First-principles data

BBO(11-20) on a lead sulfide (111) substrate by r2SCAN+rVV10 => ideal work of separation 0.809 J/m^2, d_min (film–substrate) 2.46 angstrom, dipole-induced potential shift at the interface -0.800 eV
platinum(111) on a Pm(0001) substrate by r2SCAN+rVV10 => ideal work of separation 4.79 J/m^2, d_min (film–substrate) 2.65 angstrom, work function of Pt minus that of Pm 2.53 eV
P-6m2 NbN(10-11) on Pnma Sb2S3(100) by r2SCAN+rVV10 (remark: this method failed a lab check: work of separation) => ideal work of separation 2.53 J/m^2
YGe(001) on an indium phosphate (011) substrate by r2SCAN+rVV10 (remark: this method failed a lab check: work of separation) => ideal work of separation 1.79 J/m^2
Immm Sr2PdO3(001) on Fm-3m Rb2O(111) by r2SCAN+rVV10 => ideal work of separation 0.478 J/m^2, d_min (film–substrate) 2.69 angstrom, dipole-induced potential shift at the interface 1.12 eV
aluminum(111) on a ThRh3(111) substrate by r2SCAN+rVV10 => ideal work of separation 3.66 J/m^2, d_min (film–substrate) 2.35 angstrom, work function of Al minus that of ThRh3 0.128 eV
Co2MnGe(100) on a monoclinic alumina(100) substrate by r2SCAN+rVV10 (remark: this method failed a lab check: work of separation) => ideal work of separation 1.52 J/m^2
strontium(0001) on a hafnium(0001) substrate by r2SCAN+rVV10 => ideal work of separation 1.86 J/m^2, d_min (film–substrate) 3.32 angstrom, work function of Sr minus that of Hf -1.75 eV
Fm-3m Al(100) on P63/mmc CrSb(10-10) by r2SCAN+rVV10 => ideal work of separation 1.29 J/m^2, d_min (film–substrate) 2.69 angstrom, work function of Al minus that of CrSb -0.704 eV
P6/mmm YSi2(10-10) on P63/mmc C(0001) by r2SCAN+rVV10 => ideal work of separation 0.323 J/m^2, d_min (film–substrate) 3.44 angstrom, work function of YSi2 minus that of C 0.213 eV
antimony selenide (100) on a lanthanum copper oxyselenide (102) substrate by r2SCAN+rVV10 => ideal work of separation 0.541 J/m^2, d_min (film–substrate) 2.82 angstrom, dipole-induced potential shift at the interface 0.201 eV
terbium(0001) on a bixbyite-type praseodymium(III) oxide (110) substrate, fit 2 by r2SCAN+rVV10 (remark: this method failed a lab check: work of separation) => ideal work of separation 1.77 J/m^2
barium hydride iodide (001) on a silver indium oxide (01-12) substrate by r2SCAN+rVV10 => ideal work of separation 0.360 J/m^2, d_min (film–substrate) 3.19 angstrom, dipole-induced potential shift at the interface -0.309 eV
zirconium(10-10) on a RbLuS2(0001) substrate by r2SCAN+rVV10 (remark: this method failed a lab check: work of separation) => ideal work of separation 0.271 J/m^2
sodium yttrium sulfide (0001) on a magnesium antimonide (10-11) substrate, fit 2 by r2SCAN+rVV10 => ideal work of separation 0.617 J/m^2, d_min (film–substrate) 2.49 angstrom, dipole-induced potential shift at the interface -2.51 eV
calcium fluoride (111) on a digallium pentatelluride (100) substrate by r2SCAN+rVV10 => ideal work of separation 0.205 J/m^2, d_min (film–substrate) 3.16 angstrom, dipole-induced potential shift at the interface 0.0265 eV